Cu$_2$SnCl$_6$ in R3 by SevenNet-l3i5+D3(BJ) (machine-learned potential) → cell volume per atom 23.3 Å³/atom
SrMgAuAg in R3m by PET-OMAD-S (machine-learned potential) (remark: without LO-TO splitting) → highest phonon wavenumber at q = 0 (without LO–TO splitting) 258 cm-1
(110)-oriented Co$_2$Ni$_2$GeSi$_3$ surface in Fmm2, 11.0 Å film by HISS (remark: doubtful: it includes the strain energy of another functional's geometry) → surface energy γ 1.11 J/m^2
(010)-oriented TiMoAl$_2$ surface in Imm2, 12.6 Å film by HSE06 → vacuum work function 4.26 eV
(101)-oriented Sc$_3$Ir$_2$Sn surface in P4/mmm, 9.0 Å film by PBEsol → surface energy γ 1.78 J/m^2
GeSiC$_3$ in Cm, P replacing C (PC) (site 6 of 6), 1 in 18 by rSCAN → mean density of states in a window of roughly ±0.4 eV centred on E$_F$ 0.126 states/eV per atom
Y3Pt2AgIn3 in P31m by r²SCAN-L → mean density of states in a window of roughly ±0.4 eV centred on E$_F$ 0.498 states/eV per atom
(100)-oriented Zr$_2$PtSi$_2$ surface in P4/mbm, 12.7 Å film by v2-sregTM → computed VBM–CBM gap 0.00 eV
(0001)-oriented Ir$_2$In$_3$ surface in P$\bar{3}$m1, 11.0 Å film by HISS → mean density of states in a window of roughly ±0.2 eV centred on E$_F$ 0.439 states/eV per atom
Zr$_3$CuAl$_3$Si$_2$ in P31m, Pb replacing Al (PbAl), 1 in 9 by N12 (remark: doubtful: it includes the strain energy of another functional's geometry) → substitution energy 2.22 eV
Ba$_2$Au$_3$Zn$_4$Ge in P$\bar{4}$m2, neutral Zn vacancy (VZn) (site 2 of 3), 30-atom cell, from the pure elements by HSE06 (remark: doubtful: it includes the strain energy of another functional's geometry) → defect formation enthalpy ΔH$_f$ 0.63 eV
ScInAl2N4 in C2/m, Cd substituting for Al, 1 in 8 by HSE06 → computed largest eigenvalue gap in the neighborhood of the Fermi level 2.869 eV, computed energy of the lowest unoccupied state relative to the highest occupied state 0.000 eV
ScBi$_3$Se$_6$ in P2$_1$/m by HSE06 (remark: doubtful: it includes the strain energy of another functional's geometry) → formation enthalpy -0.69 eV atom⁻¹
Y$_4$ZnGa$_3$ in Pmm2, neutral Zn vacancy (VZn), 32-atom cell, from the pure elements by PET-OMAD-S (machine-learned potential) → defect formation enthalpy ΔH$_f$ 1.34 eV
W$_3$MoS$_5$Te$_3$ in P3m1, Sc replacing W (ScW) (site 1 of 3), 1 in 9 by LAK (remark: doubtful: the moment doesn't fit the electron count, so bands are partly filled on this k-mesh) → M$_{tot}$ per cell 1.726 Bohr magnetons, largest local spin magnetic moment μ$_{spin}$ 0.496 Bohr magnetons
V$_2$Si$_2$O$_7$ in C2/m, In replacing Si (In$_{Si}$), 1 in 6 by PBEsol → mean density of states in a window of roughly ±0.4 eV centred on E$_F$ 0.313 states/eV per atom, spin polarization near E$_F$ 99.12 %, M$_{tot}$ per cell 11 Bohr magnetons, largest local spin magnetic moment μ$_{spin}$ 1.561 Bohr magnetons
ScAg$_2$O$_4$ in I4$_1$/a by r2SCAN → length of lattice vector a 5.744 Å, unit-cell edge length c 9.811 Å, ρ 6.662 g/cm³, mean nearest-neighbour (NN) spacing 2.086 Å, mean nearest-neighbour (NN) distance of scandium for a coordination number of 8 2.275 Å
Ru$_2$IrSi$_3$ in P4/mmm by r²SCAN+SOC → cell volume per atom 12.7 Å³/atom
Ca$_2$TiO$_4$ in Fddd, neutral Xe interstitial (Xe$_{i}$), 28-atom cell, from the pure elements by HSE06 (remark: doubtful: it includes the strain energy of another functional's geometry) → defect formation enthalpy ΔH$_f$ 4.92 eV
(010)-oriented ZrTiMo$_2$C$_4$ surface in C2/m, 4.6 Å film by SevenNet-l3i5 (machine-learned potential) → surface energy γ 2.71 J/m^2
Ga$_8$P$_3$As$_5$ in Cm, neutral As vacancy (VAs) (site 2 of 5), 32-atom cell by LDA → computed energy of the lowest unoccupied state relative to the highest occupied state 0.000 eV
Sr$_2$AgAuO$_4$ in C2/m, neutral native O interstitial (O$_{i}$), 24-atom cell, from the pure elements by SevenNet-l3i5 (machine-learned potential) → defect formation enthalpy ΔH$_f$ 0.95 eV
YSi2 in P6/mmm, (10-11) surface, 15.7 Å film by HISS → computed VBM–CBM gap 0.00 eV; vs measured: bulk YSi2 (phase not stated): band gap = 0 eV (metallic, no gap)
(110)-oriented RuCo$_2$Al surface in Fm$\bar{3}$m, 6.1 Å film by TASK → net spin moment 1.22 μB/atom